Calculated properties

r2SCAN run on trirutile Ta₂MgO₆, (101) face, O-terminated, with half a layer of Mg and O beneath finished: tensile surface stress averaged over directions = 0.4 N/m
r2SCAN run on Au₂O₃ (space group Fdd2), (101) face, AuO-terminated, with O beneath, from the bulk band edges finished: electron affinity = 5.03 eV